First-principles data

Q: What does r2SCAN meta-GGA give for rhombohedral K6TiF12 (#148)?
A: The nearest neighbours (Ti–F) is 1.88 Å, the nearest neighbours (F–F) is 2.34 Å and the nearest neighbours (K–F) is 2.56 Å.

Q: What does r2SCAN meta-GGA give for monoclinic Cs2Na3InO4 (#14)?
A: The nearest neighbours (In–O) is 2.07 Å, the nearest neighbours (Na–O) is 2.27 Å and the nearest neighbours (Cs–O) is 2.97 Å.

Task: estimate the r2SCAN meta-GGA result for rhombohedral Ni2AgSi4 (#166).
Answer: nearest neighbours (Ni–Si) 2.29 Å and nearest neighbours (Ni–Ag) 2.57 Å

Task: estimate the r2SCAN meta-GGA result for BaIn5 (P6/mmm).
Answer: nearest neighbours (In–In) 3.00 Å and nearest neighbours (Ba–In) 3.73 Å

Task: estimate the r²SCAN+rVV10 result for orthorhombic HfTe6Cl6 (#57).
Answer: nearest neighbours (Hf–Cl) 2.42 Å and nearest neighbours (Te–Te) 2.72 Å

Task: estimate the r²SCAN+rVV10 result for monoclinic Na2Tl3InI6 (#12).
Answer: nearest neighbours (Na–I) 3.19 Å, nearest neighbours (In–I) 3.38 Å and nearest neighbours (Tl–I) 3.40 Å

Task: estimate the r2SCAN meta-GGA result for monoclinic Sr3AuGa (#12).
Answer: nearest neighbours (Ga–Ga) 2.54 Å, nearest neighbours (Sr–Au) 3.20 Å and nearest neighbours (Sr–Ga) 3.25 Å

Task: estimate the r2SCAN meta-GGA result for tetragonal SrCa3Zn2 (#99).
Answer: nearest neighbours (Ca–Zn) 3.15 Å and nearest neighbours (Sr–Zn) 3.33 Å

Task: estimate the r2SCAN meta-GGA result for orthorhombic Sr11Ca3 (#71).
Answer: nearest neighbours (Sr–Sr) 3.85 Å and nearest neighbours (Sr–Ca) 4.07 Å

Task: estimate the r2SCAN meta-GGA result for orthorhombic Sc6CoPt5 (#65).
Answer: nearest neighbours (Sc–Pt) 2.78 Å and nearest neighbours (Sc–Co) 2.81 Å

Task: estimate the r2SCAN meta-GGA result for orthorhombic Ti2PdN (#63).
Answer: nearest neighbours (Ti–N) 2.05 Å and nearest neighbours (Pd–Pd) 2.66 Å

Task: estimate the r2SCAN meta-GGA result for Li4Ga (R-3m).
Answer: nearest neighbours (Li–Li) 2.64 Å and nearest neighbours (Li–Ga) 2.74 Å

Task: estimate the r²SCAN+rVV10 result for monoclinic KNa3Th2Te6 (#12).
Answer: nearest neighbours (Th–Te) 2.98 Å, nearest neighbours (Na–Te) 3.15 Å and nearest neighbours (K–Te) 3.39 Å

Task: estimate the r²SCAN+rVV10 result for PtBi4 (C2/c).
Answer: nearest neighbours (Pt–Bi) 2.74 Å

Task: estimate the r²SCAN+rVV10 result for triclinic ScPSe3S (#2).
Answer: nearest neighbours (P–S) 2.06 Å, nearest neighbours (P–Se) 2.17 Å and nearest neighbours (Sc–S) 2.67 Å

Task: estimate the r2SCAN meta-GGA result for YPt2In3 (P6/mmm).
Answer: nearest neighbours (Pt–In) 2.77 Å and nearest neighbours (Y–Pt) 3.32 Å

Q: What does r2SCAN meta-GGA give for cubic TiNb6In (#200)?
A: The nearest neighbours (Nb–Nb) is 2.56 Å, the nearest neighbours (Ti–Nb) is 2.93 Å and the nearest neighbours (Nb–In) is 2.96 Å.

Task: estimate the r2SCAN meta-GGA result for hexagonal SrAuAs (#194).
Answer: nearest neighbours (Au–As) 2.59 Å and nearest neighbours (Sr–Au) 3.35 Å

Task: estimate the r2SCAN meta-GGA result for rhombohedral RaGa2As2O7 (#155).
Answer: nearest neighbours (Ga–O) 1.76 Å, nearest neighbours (As–O) 1.78 Å and nearest neighbours (Ra–O) 2.88 Å

Task: estimate the r2SCAN meta-GGA result for monoclinic TlSr2RuO6 (#12).
Answer: nearest neighbours (Ru–O) 1.95 Å, nearest neighbours (Tl–O) 2.23 Å and nearest neighbours (Sr–O) 2.48 Å

Q: What does r2SCAN meta-GGA give for monoclinic RbRa4O5 (#12)?
A: The nearest neighbours (Ra–O) is 2.67 Å and the nearest neighbours (Rb–O) is 2.91 Å.

Task: estimate the r2SCAN meta-GGA result for Ti6AlGe3 (Cmcm).
Answer: nearest neighbours (Al–Ge) 2.49 Å and nearest neighbours (Ti–Ge) 2.56 Å

Task: estimate the r2SCAN meta-GGA result for CoRu4Ir (Amm2).
Answer: nearest neighbours (Co–Ru) 2.59 Å, nearest neighbours (Ru–Ru) 2.59 Å and nearest neighbours (Ru–Ir) 2.63 Å

Task: estimate the r2SCAN meta-GGA result for tetragonal Y2InGa9 (#123).
Answer: nearest neighbours (Ga–Ga) 2.94 Å, nearest neighbours (In–Ga) 3.00 Å and nearest neighbours (Y–Ga) 3.00 Å

Task: estimate the r²SCAN+rVV10 result for C14H13CuN3OS (P-1).
Answer: nearest neighbours (N–H) 1.02 Å, nearest neighbours (H–C) 1.08 Å, nearest neighbours (N–C) 1.18 Å, nearest neighbours (C–O) 1.30 Å, nearest neighbours (C–C) 1.36 Å and nearest neighbours (C–S) 1.61 Å

Task: estimate the r2SCAN meta-GGA result for rhombohedral Sc4Pt2ZnGa (#166).
Answer: nearest neighbours (Sc–Pt) 2.84 Å, nearest neighbours (Sc–Zn) 2.86 Å and nearest neighbours (Sc–Ga) 2.87 Å

Task: estimate the r2SCAN meta-GGA result for cubic ScAu2Zn (#225).
Answer: nearest neighbours (Au–Zn) 2.83 Å and nearest neighbours (Sc–Au) 2.83 Å

Q: What does r2SCAN meta-GGA give for tetragonal Mg2NiAg (#123)?
A: The nearest neighbours (Mg–Ni) is 2.64 Å and the nearest neighbours (Mg–Ag) is 2.87 Å.

Task: estimate the r2SCAN meta-GGA result for orthorhombic VFeCoIr (#47).
Answer: nearest neighbours (Fe–Co) 2.58 Å and nearest neighbours (V–Ir) 2.58 Å

Q: What does r2SCAN meta-GGA give for tetragonal Pd5AgAu4 (#123)?
A: The nearest neighbours (Pd–Ag) is 2.83 Å and the nearest neighbours (Pd–Au) is 2.83 Å.

Q: What does r²SCAN+rVV10 give for Cs2TlLaO4 (I-4)?
A: The nearest neighbours (Tl–O) is 2.16 Å, the nearest neighbours (La–O) is 2.27 Å and the nearest neighbours (Cs–O) is 3.00 Å.

Task: estimate the r2SCAN meta-GGA result for triclinic InSnF4 (#2).
Answer: nearest neighbours (Sn–F) 1.97 Å and nearest neighbours (In–F) 2.33 Å